compound & space group & case & functional & remark & result \\
\hline
monoclinic hafnia & - & $\mathrm{Sc_{Hf}}$-$\mathrm{Zr_{Hf}}$ pair, charge 0, spin 1/2, about C1 symmetry, nucleus: O with 2 Hf at 2.02 to 2.11 Å and 1 Sc at 2.06 Å, 2.77 Å from the atom with the most spin & DD-PBE0 on HSE06 geometries & - & ¹⁷O Fermi contact term -6.31 MHz; ¹⁷O dipolar hyperfine coupling T (A∥ = a$_{iso}$ + 2T) -6.58 MHz; nuclear quadrupole coupling constant of ¹⁷O 0.74 MHz; Voronoi spin population of the atom 0.037 electrons \\
α-aluminum oxide & R$\bar{3}$c & $\mathrm{Ca_{Al}}$-$\mathrm{Hf_{Al}}$ pair, charge -1, spin 1/2, about C3 symmetry, nucleus: O with 2 Al at 1.81 to 1.82 Å, 1 Hf at 2.13 Å and 1 Ca at 2.29 Å, 2.13 Å from the atom with the most spin, mean of 3 alike & r²SCAN on HSE06 geometries & in a test radical the isotropic part was over 25% off the all-electron value & ¹⁷O Fermi contact term -8.47 MHz; ¹⁷O dipolar hyperfine coupling T (A∥ = a$_{iso}$ + 2T) -3.05 MHz \\
beta-gallium(III) oxide & - & $\mathrm{Li_{Ga}}$-$\mathrm{S_{O}}$ pair, charge +1, spin 1/2, on the Ga site with 4 O at a mean 1.84 Å and the O site with 3 Ga at a mean 1.91 Å, about C1 symmetry, nucleus: O with 1 S at 1.59 Å, 1 Ga at 1.94 Å and 1 Li at 1.94 Å, 1.59 Å from the atom with the most spin & PBEsol on HSE06 geometries & this charge is never the stable one & ¹⁷O Fermi contact term -6.63 MHz; ¹⁷O dipolar hyperfine coupling T (A∥ = a$_{iso}$ + 2T) -23.6 MHz; nuclear quadrupole coupling constant of ¹⁷O -9.38 MHz; Voronoi spin population of the atom 0.137 electrons \\
magnesia & - & $\mathrm{B_{Mg}}$-$\mathrm{Li_{Mg}}$ pair, charge -1, spin 1/2, about Cs symmetry, nucleus: O with 5 Mg at 1.96 to 2.05 Å, 2.75 Å from the atom with the most spin & PBEsol on HSE06 geometries & - & ¹⁷O Fermi contact term -49.5 MHz; ¹⁷O dipolar hyperfine coupling T (A∥ = a$_{iso}$ + 2T) -4.04 MHz; nuclear quadrupole coupling constant of ¹⁷O 1.23 MHz; Voronoi spin population of the atom 0.040 electrons \\
monoclinic zirconium dioxide & - & $\mathrm{Ca_{Zr}}$-$\mathrm{V_{O}}$ pair, charge -1, spin 1/2, on the O site with 3 Zr at a mean 2.09 Å, about C1 symmetry, nucleus: O with 2 Zr at 1.99 to 2.03 Å and 1 Ca at 2.29 Å, 3.68 Å from the atom with the most spin & r²SCAN on HSE06 geometries & in a test radical the isotropic part was over 25% off the all-electron value & ¹⁷O Fermi contact term -7.37 MHz; ¹⁷O dipolar hyperfine coupling T (A∥ = a$_{iso}$ + 2T) -1.79 MHz \\
zircon (ZrSiO$_4$) & - & $\mathrm{Al_{Si}}$-$\mathrm{Y_{Zr}}$ pair, charge -1, spin 1/2, about Cs symmetry, nucleus: O with 1 Al at 1.80 Å, 1 Zr at 2.28 Å and 1 Y at 2.30 Å, with the most spin & DD-PBE0 on HSE06 geometries & - & ¹⁷O Fermi contact term -44.2 MHz; ¹⁷O dipolar hyperfine coupling T (A∥ = a$_{iso}$ + 2T) -129 MHz; nuclear quadrupole coupling constant of ¹⁷O -15.5 MHz; Voronoi spin population of the atom 0.875 electrons \\
zinc(II) oxide & - & $\mathrm{Na_{Zn}}$-$\mathrm{Na_{Zn}}$ pair, charge -1, spin 1/2, about Cs symmetry, nucleus: O with 3 Zn at 1.92 to 1.93 Å and 1 Na at 2.19 Å, 3.3 Å from the atom with the most spin & DD-PBE0 on HSE06 geometries & - & ¹⁷O Fermi contact term -3.25 MHz; ¹⁷O dipolar hyperfine coupling T (A∥ = a$_{iso}$ + 2T) -4.86 MHz; nuclear quadrupole coupling constant of ¹⁷O 3.55 MHz; Voronoi spin population of the atom 0.027 electrons \\
HfZrO4 & Pc & Ga on Hf's site next to N on O's site, polar orthorhombic phase, Hf and Zr in alternate (001) planes, charge -1, spin 1/2, on the O site with 2 Hf and 1 Zr at a mean 2.11 Å, about C1 symmetry, nucleus: O with 1 Hf at 2.00 Å, 1 Ga at 2.10 Å and 1 Zr at 2.11 Å, 2.7 Å from the atom with the most spin & PBEsol on HSE06 geometries & this charge is never the stable one & ¹⁷O Fermi contact term -4.93 MHz; ¹⁷O dipolar hyperfine coupling T (A∥ = a$_{iso}$ + 2T) -5.29 MHz; Voronoi spin population of the atom 0.031 electrons \\